r2SCAN meta-GGA gives Zr₂B₃ in Cmcm a K_0 of 208 GPa.
MACE-MPA-0 (machine-learned potential) gives MgHg₃Te₄ in P4̄3m a K_0 of 36 GPa.
r²SCAN+D3(BJ) predicts that SiSe2 in P-3m1 has a K_0 of 43 GPa.
MACE-MPA-0 (machine-learned potential) predicts that Ti₂Co₆B in Fm3̄m has a K_0 of 181 GPa.
DFT (PBEsol) gives Bi₃O₄Cl in P4/mmm a K_0 of 72 GPa.
rVV10 predicts that CH₄N₂Te in P2₁/c has a K_0 of 13 GPa.
DFT (PBEsol) predicts that SnNi₃S₄ in P4̄3m has a K_0 of 61 GPa.
EAM (force field) gives AlW₈ in I4/mmm a K_0 of 252 GPa.
PET-OMat-S (machine-learned potential) predicts that TiTa₄Cr₅ in P4/mmm has a K_0 of 185 GPa.
DFT (PBEsol) gives Z phase (NbCrN) a K_0 of 307 GPa.
MACE-MPA-0 (machine-learned potential) predicts that Ti₄ReCo in Cmmm has a K_0 of 155 GPa.
PET-OMat-S (machine-learned potential) gives SrFeBi₂O₆ in R3 a K_0 of 107 GPa.
Experiment gives BeTe (F-43m) a bulk modulus of 66.8 GPa. WC predicts that wurtzite beryllium telluride in P6₃mc has a K_0 of 60 GPa.
MACE-MPA-0 (machine-learned potential) gives LiAgSO4 in I-4 a K_0 of 40 GPa.
MACE-MPA-0 (machine-learned potential) predicts that Ni3RhPt2 in P3m1 has a K_0 of 223 GPa.
MACE-MPA-0 (machine-learned potential) gives CsMg₃CdP₃ in Pmm2 a K_0 of 28 GPa.